Calculated properties

According to r2SCAN, TiHf₂NbC₄ (R3m) has a D(E) averaged from about 0.4 eV below to about 0.4 eV above EF of 0.213 states/eV per atom.
At the r2SCAN level, ScTiMn4 (F-43m) (remark: doubtful) shows a D(E) averaged from about 0.4 eV below to about 0.4 eV above EF of 0.818 states/eV per atom, a spin polarization near the Fermi level of 25.52 % and a largest local spin magnetic moment μ_spin of 1.445 Bohr magnetons.
At the r2SCAN+rVV10 level, Hf₂Ta₅C₇ (R3̄m) shows a D(E) averaged from about 0.4 eV below to about 0.4 eV above EF of 0.267 states/eV per atom.
According to HSEsol, a neutral vacancy on the Al sublattice in TiAlN (I4̄m2) (calculated in a cell of 30 atoms) (remark: doubtful: the average over energy may be far from the value at the Fermi level itself, and can even change the other way) has a D(E) averaged from about 0.4 eV below to about 0.4 eV above EF of 0.390 states/eV per atom.
According to r2SCAN, a neutral vacancy on the Pt sublattice in Ba₆Pt₂Au (P3̄1m) (calculated in a cell of 27 atoms) has a D(E) averaged from about 0.4 eV below to about 0.4 eV above EF of 0.743 states/eV per atom.
According to r2SCAN+rVV10, a Si-on-Ge substitution in Co₂AlGe (P4/mmm) (1 in every 8 substituted) has a D(E) averaged from about 0.4 eV below to about 0.4 eV above EF of 0.476 states/eV per atom.
According to PBEsol, a neutral vacancy on the O sublattice (next to 2 Ti) in Sr₃Ti₂AlO₉ (P3̄m1) (calculated in a cell of 45 atoms) has a D(E) averaged from about 0.4 eV below to about 0.4 eV above EF of 0.276 states/eV per atom.
At the HSE06 level, Cu2PdGeSe4 (I-42m) shows a D(E) averaged from about 0.4 eV below to about 0.4 eV above EF of 0.266 states/eV per atom.